Formula	Case	Theory	Mo-O(carboxyl) bond order (Wiberg)	Mo–oxo bond order (Wiberg)	Minimum molybdenum–hydroxide Wiberg bond index	Greatest Wiberg bond index from Mo to a hydroxido ligand	min. Mo–O(aqua) Wiberg bond order (WBO)	Maximum Mo–OH₂ Wiberg bond index
aqueous [MoO(C2H3O2)(OH)2(H2O)2]	distorted octahedral, doublet, ligand bound by 1 carboxyl O; ligand, in any protonation state: acetate	ωB97M-V/SMD//B3LYP-D4 with no outer waters	0.45	1.86	0.73	0.83	0.17	0.27